First-principles data

Compound; Case; Theory; Remark; Result
gas-phase ligand-exchange reaction BBr₃ + BCl₃ → BBr₂Cl + BBrCl₂; -; ωB97X-D3(BJ); -; "entropy change of the reaction at 298 K and 1 bar 18.5 J/(mol K); change in zero-point energy on reaction 0.1 kJ mol⁻¹"
transition state for gas-phase ligand exchange between HfH(CH₃O)₃ and AlH₃ to give HfH₂(CH₃O)₂ and AlH₂(CH₃O); singlet path; ωB97X-D3(BJ); -; "imaginary frequency ν‡ (absolute value) 306 cm⁻¹; Hf–Al bond length (additional bond between the reactants) 2.84 Å; Mayer bond index of the additional Hf–Al bond joining the two reactants 0.31; H–Al bond length (additional bond between the reactants) 1.66 Å; Mayer bond index of the additional H–Al bond joining the two reactants 0.65; sum of Hirshfeld atomic charges Σq over the fragment from reactant 1 0.16 e"
aqueous-phase Si–N bond cleavage by H2O, assisted by H₃PO₄, at the SiF₂-NH linkage of the ring SiF₂NH(SiH₂NH)₂ (cluster model of silicon nitride); 3 further explicit waters, etchant at 1 mol/L, associative path; ωB97M-V/SMD//B3LYP-D4; this method missed its lab check; "ΔEel(separated reactants → reactant complex) -32.9 kJ mol⁻¹; Eel(INT1, adduct) − Eel(separated reactants) -46.6 kJ mol⁻¹; ΔE_elec of the H-transfer transition state TS2 vs. separated reactants -36.0 kJ mol⁻¹; relative electronic energy of the second intermediate (adduct, separated reactants set to zero) -72.1 kJ mol⁻¹; third-transition-state electronic energy ΔE measured from the isolated reactants (Si–O bond making) -39.5 kJ mol⁻¹; IM3 adduct electronic energy (vs. free reactants) -81.4 kJ mol⁻¹"
Al2O3 on As-terminated In0.5Ga0.5As(001); "Al atom (bonded to 1 F at 1.70 Å and 4 O at 1.82 to 2.03 Å; bonded to the added F; 2.3 Å into the amorphous Al2O3 from the interface) at an As dangling bond (backed by one As, one Ga and one In) with added F (charge -2; at the interface) in a stack"; PBEsol ΔSCF on HSE06 geometries; "atoms' shifts narrowly missed their lab check; one small model of the interface; the alloy is an ordered stand-in; the passivant doesn't stay bonded at the defect; the defect has rebonded away from its first site; the frozen core made Al's shifts 12% off in test molecules"; "Al 2p core-level shift relative to the same atom in the defect-free structure -1.05 eV; contribution of initial-state effects to the aluminum 2p XPS shift compared with the same atom without the defect -1.12 eV; final-state component of the Al 2p CLS vs. the same atom in the defect-free cell 0.07 eV"
surface reaction CH₂CCH* + O* ⟶ CHCCH* + OH* on the Ir(100) slab; -; r2SCAN+rVV10//rev-vdW-DF2; not checked against measurements; surface reaction energy ΔE, each adsorbate in its own cell 0.23 eV
the gas-phase dissociative electron attachment e⁻ + Hf(GeH3)(NMe2)3 → Hf(NMe2)3⁻ + GeH3; -; r2SCAN-D4//ωB97X-D3(BJ); not checked against measurements; Eth (thermochemical, 0 K) 2.95 eV
pristine Co(0001); ordered monolayer of the phosphonic acid C7H9O3P (R-PO(OH)2 → RPO3H* + ½ H2, R = benzyl); r2SCAN+rVV10 on rev-vdW-DF2 geometries; this kind of calculation missed its lab check; grafting density giving the lowest per-molecule energy (of 3.17, 3.81 and 4.76) 4.76 molecules/nm²
h-boron nitride; N_B-N_B complex, at the measured lattice, charge 0, atom: N with 3 B at 1.44 Å, 3.1 Å from the defect; PBEsol ΔSCF on r2SCAN geometries; such values missed their lab check; EB(N 1s) − EB(N 1s, perfect crystal) -0.20 eV